DFT results

Compound  Space group  System  Theory  Result
Ti2AlC MAX phase  -  Pt at the Al position, on 1 of 8 sublattice sites  optB88-vdW  mean density of states in a window of roughly ±0.4 eV centred on E_F 0.522 states/eV per atom
Zr5AlSb3 (zirconium aluminum antimonide)  P6_3/mcm  -  LDA  mean density of states in a window of roughly ±0.4 eV centred on E_F 0.484 states/eV per atom
LaAu2Ge2 (lanthanum gold germanide)  I4/mmm  Ni at the Au position, on 1 of 10 sublattice sites  HSE06  mean density of states in a window of roughly ±0.4 eV centred on E_F 0.251 states/eV per atom
BaLaZn2Si2  P-3m1  Rb substituting for Ba, 11.1% Rb  HSE06  mean density of states in a window of roughly ±0.4 eV centred on E_F 0.373 states/eV per atom
CrCoGe (chromium cobalt germanide)  P6_3/mmc  As at the Ge position, on 1 of 12 sublattice sites  r2SCAN  mean density of states in a window of roughly ±0.4 eV centred on E_F 0.566 states/eV per atom; near-E_F spin polarization 23.23 %; net spin magnetisation per cell 40.47 μB; highest spin magnetic moment among all atomic sites 2.932 μB
NbS (niobium sulfide)  P-3m1  Na at the Nb position, on 1 of 18 sublattice sites  HSE06  mean density of states in a window of roughly ±0.4 eV centred on E_F 0.451 states/eV per atom
LiBa5Nb4O15 (lithium barium niobium oxide)  R-3m  S at the O position (site 1 of 3), on 1 of 15 sublattice sites  vdW-DF3-opt2  mean density of states in a window of roughly ±0.4 eV centred on E_F 0.151 states/eV per atom
Y2CrAgC  P4/mmm  -  PBEsol  mean density of states in a window of roughly ±0.4 eV centred on E_F 0.581 states/eV per atom; near-E_F spin polarization -15.99 %; highest spin magnetic moment among all atomic sites 1.953 μB
V2CS  R-3m  Se at the S position, on 1 of 7 sublattice sites  PBEsol  mean density of states in a window of roughly ±0.4 eV centred on E_F 0.667 states/eV per atom
ZrGaAl intermetallic  Pnma  neutral Al on the Zr site, 24-atom simulation cell  LDA  mean density of states in a window of roughly ±0.4 eV centred on E_F 0.391 states/eV per atom
Pt9Pd2Sb (platinum palladium antimonide)  P4/mmm  Au at the Pd position, on 1 of 8 sublattice sites  r²SCAN-L  mean density of states in a window of roughly ±0.4 eV centred on E_F 1.181 states/eV per atom
V15Ru intermetallic  Pm-3m  neutral B interstitial defect, 32-atom simulation cell  HSE06  mean density of states in a window of roughly ±0.4 eV centred on E_F 0.957 states/eV per atom